First-principles data

polar orthorhombic Hf0.5Zr0.5O2 (Pca2₁) with N on 3.12% of anion sites, charge-compensated by vacancies on 1.56% of O sites (film orientation (111), biaxial strain +2%, one Hf16Zr16O61N2 SQS, switching path: uniform, polar ↔ spacer layer swap) was studied in r2SCAN+rVV10, where its mean anion displacement between the two polarization states, relative to the cations equals 0.498 Å and its path-averaged effective charge of an anion equals -1.97 e.
Within r2SCAN+rVV10, polar orthorhombic (Pca21) HfO2 with Al on 12.5% of the cation sites and Mo on 6.25% of the cation sites (stress-free, one quasi-random Hf26Al4Mo2O64 cell, uniform polarization reversal with the polar and spacer layers swapping roles) is found to have a mean anion displacement between the two polarization states, relative to the cations of 0.364 Å and a path-averaged effective charge of an anion of -1.94 e.
Within r2SCAN+rVV10, Ca and Ti co-doped wurtzite Al0.67Sc0.33N (2.08% and 2.08% of cation sites, respectively) (unstressed, one Al30Sc16TiCaN48 SQS, uniform polarity inversion across the flat-layer hexagonal state) is found to have a mean anion displacement between the two polarization states, relative to the cations of 1.033 Å and a path-averaged effective charge of an anion of -3.04 e.
polar orthorhombic HfO2 (space group Pca2_1) with 6.25% of the cations replaced by Sr and 6.25% by Mo (cell relaxed to zero stress, single Hf28Sr2Mo2O64 SQS, all units switched together via the tetragonal structure) was studied in r2SCAN+rVV10, where its mean anion displacement between the two polarization states, relative to the cations equals 0.551 Å and its path-averaged effective charge of an anion equals -1.96 e.
Within r2SCAN+rVV10, Be and Ge co-doped wurtzite GaN (4.17% and 4.17% of cation sites, respectively) (unstressed, one Ga44Be2Ge2N48 SQS, uniform polarity inversion across the flat-layer hexagonal state) is found to have a mean anion displacement between the two polarization states, relative to the cations of 1.269 Å and a path-averaged effective charge of an anion of -2.97 e.
Within r2SCAN+rVV10, polar orthorhombic ZrO2 (space group Pca2_1) with 6.25% of the cations replaced by Ba and 12.5% by Ta (zero pressure, single Zr26Ta4Ba2O64 SQS realization, uniform (no nucleation or domain walls) switching via Pbcm with through-plane O displacement past the cations) is found to have a mean anion displacement between the two polarization states, relative to the cations of 0.664 Å and a path-averaged effective charge of an anion of -2.06 e.
polar orthorhombic (Pca21) Hf0.5Zr0.5O2 with Mg on 6.25% of the cation sites and compensating vacancies on 3.12% of the O sites ((001) film at 0% biaxial strain, one quasi-random Hf15Zr15Mg2O62 cell, uniform polarization reversal through the tetragonal structure) was studied in r2SCAN+rVV10 (remark: the tetragonal structure is distorted), where its mean anion displacement between the two polarization states, relative to the cations equals 0.496 Å and its path-averaged effective charge of an anion equals -1.98 e.
vacancy-compensated Be-doped Pca2₁ HfO2, Be on 3.12% of cation sites and vacancies on 1.56% of O sites (biaxially strained (-2%) (111) film, single Hf31BeO63 SQS, coherent polarization reversal, O-crossing path through Pbcm (cation planes traversed)) was studied in r2SCAN+rVV10, where its mean anion displacement between the two polarization states, relative to the cations equals 0.685 Å and its path-averaged effective charge of an anion equals -2.03 e.
polar orthorhombic ZrO2 (space group Pca2_1) with 3.12% of the cations replaced by Ca and 3.12% by W (mechanically free, single SQS configuration Zr30CaWO64, uniform polarization flip, spacer layers turn polar and polar layers turn into spacers) was studied in r2SCAN+rVV10, where its mean anion displacement between the two polarization states, relative to the cations equals 0.569 Å and its path-averaged effective charge of an anion equals -1.97 e.
vacancy-compensated Ba-doped Pca2₁ ZrO2, Ba on 6.25% of cation sites and vacancies on 3.12% of O sites (biaxially strained (-2%) (001) film, single Zr30Ba2O62 SQS, coherent polarization reversal, O-crossing path through Pbcm (cation planes traversed)) was studied in r2SCAN+rVV10, where its mean anion displacement between the two polarization states, relative to the cations equals 0.623 Å and its path-averaged effective charge of an anion equals -1.97 e.
Within r2SCAN+rVV10, polar orthorhombic (Pca21) ZrO2 with Lu on 6.25% of the cation sites and compensating vacancies on 1.56% of the O sites ((001) film at +2% biaxial strain, one quasi-random Zr30Lu2O63 cell, uniform polarization reversal through the tetragonal structure) (remark: the tetragonal structure is no minimum here, so the path may pass by others) is found to have a mean anion displacement between the two polarization states, relative to the cations of 0.494 Å and a path-averaged effective charge of an anion of -1.88 e.
polar orthorhombic (Pca21) Hf0.5Zr0.5O2 with Sn on 6.25% of the cation sites ((111) film at 0% biaxial strain, one quasi-random Hf15Zr15Sn2O64 cell, uniform polarization reversal through the tetragonal structure) was studied in r2SCAN+rVV10, where its mean anion displacement between the two polarization states, relative to the cations equals 0.561 Å and its path-averaged effective charge of an anion equals -1.95 e.
wurtzite AlN with Mg on 16.7% of the cation sites and Hf on 16.7% of the cation sites ((0001) film at +3% biaxial strain, one quasi-random Al32Mg8Hf8N48 cell, uniform polarization reversal through the layered hexagonal structure) was studied in r2SCAN+rVV10, where its mean anion displacement between the two polarization states, relative to the cations equals 0.894 Å and its path-averaged effective charge of an anion equals -3.09 e.
Within r2SCAN+rVV10, vacancy-compensated Be-doped Pca2₁ Hf0.5Zr0.5O2, Be on 3.12% of cation sites and vacancies on 1.56% of O sites ((111) film, -2% biaxial strain, Zr16Hf15BeO63 SQS cell, homogeneous polarization switching via the tetragonal phase) (remark: the tetragonal structure is distorted) is found to have a mean anion displacement between the two polarization states, relative to the cations of 0.481 Å and a path-averaged effective charge of an anion of -1.97 e.
polar orthorhombic ZrO2 (space group Pca2_1) with 6.25% of the cations replaced by Sc and 3.12% by W (mechanically free, single SQS configuration Zr29Sc2WO64, uniform polarization flip, spacer layers turn polar and polar layers turn into spacers) was studied in r2SCAN+rVV10, where its mean anion displacement between the two polarization states, relative to the cations equals 0.567 Å and its path-averaged effective charge of an anion equals -1.97 e.
Within r2SCAN+rVV10, vacancy-compensated Ba-doped Pca2₁ Hf0.5Zr0.5O2, Ba on 6.25% of cation sites and vacancies on 3.12% of O sites (biaxially strained (-2%) (001) film, single Hf15Zr15Ba2O62 SQS, coherent polarization reversal, O-crossing path through Pbcm (cation planes traversed)) is found to have a mean anion displacement between the two polarization states, relative to the cations of 0.622 Å and a path-averaged effective charge of an anion of -1.99 e.
Mg and Ti co-doped wurtzite AlN (8.33% and 8.33% of cation sites, respectively) (uniform switching path through layered-hexagonal, (0001) film, ε_biax = -1%, one quasirandom Al40Mg4Ti4N48 cell) was studied in r2SCAN+rVV10, where its mean anion displacement between the two polarization states, relative to the cations equals 1.188 Å and its path-averaged effective charge of an anion equals -2.97 e.
vacancy-compensated Lu-doped Pca2₁ HfO2, Lu on 6.25% of cation sites and vacancies on 1.56% of O sites (film orientation (111), biaxial strain -2%, one Hf30Lu2O63 SQS, switching path: uniform, polar ↔ spacer layer swap) was studied in r2SCAN+rVV10, where its mean anion displacement between the two polarization states, relative to the cations equals 0.571 Å and its path-averaged effective charge of an anion equals -1.96 e.
Within r2SCAN+rVV10, polar orthorhombic HfO2 (space group Pca2_1) with 6.25% of the cations replaced by La and 6.25% by Nb (biaxially strained (0%) (001) film, single Hf28La2Nb2O64 SQS, coherent polarization reversal, O-crossing path through Pbcm (cation planes traversed)) is found to have a mean anion displacement between the two polarization states, relative to the cations of 0.710 Å and a path-averaged effective charge of an anion of -2.03 e.
polar orthorhombic (Pca21) Hf0.5Zr0.5O2 with Ge on 3.12% of the cation sites and Ti on 3.12% of the cation sites (stress-free, one quasi-random Hf15Zr15GeTiO64 cell, uniform polarization reversal through the tetragonal structure) was studied in r2SCAN+rVV10, where its mean anion displacement between the two polarization states, relative to the cations equals 0.527 Å and its path-averaged effective charge of an anion equals -1.95 e.
polar orthorhombic HfO2 (space group Pca2_1) with 6.25% of the cations replaced by La and 6.25% by Ta (biaxially strained (-2%) (001) film, single Hf28La2Ta2O64 SQS, coherent polarization reversal, O-crossing path through Pbcm (cation planes traversed)) was studied in r2SCAN+rVV10, where its mean anion displacement between the two polarization states, relative to the cations equals 0.702 Å and its path-averaged effective charge of an anion equals -1.98 e.
vacancy-compensated Ga-doped Pca2₁ ZrO2, Ga on 6.25% of cation sites and vacancies on 1.56% of O sites (biaxially strained (-3%) (001) film, single Zr30Ga2O63 SQS, coherent polarization reversal, O-crossing path through Pbcm (cation planes traversed)) was studied in r2SCAN+rVV10, where its mean anion displacement between the two polarization states, relative to the cations equals 0.737 Å and its path-averaged effective charge of an anion equals -1.93 e.
Within r2SCAN+rVV10, ZrO2 (polar orthorhombic, No. 29) doped with La on 6.25% of cation sites and F on 3.12% of anion sites (zero pressure, single Zr30La2O62F2 SQS realization, uniform (no nucleation or domain walls) switching via Pbcm with through-plane O displacement past the cations) is found to have a mean anion displacement between the two polarization states, relative to the cations of 0.733 Å and a path-averaged effective charge of an anion of -1.96 e.
wurtzite AlN with Mg on 12.5% of the cation sites and Zr on 12.5% of the cation sites, with the dopants filling adjacent basal planes in turn (stress-free, Al36Mg6Zr6N48 cell, uniform polarization reversal through the layered hexagonal structure) was studied in r2SCAN+rVV10, where its mean anion displacement between the two polarization states, relative to the cations equals 1.234 Å and its path-averaged effective charge of an anion equals -2.88 e.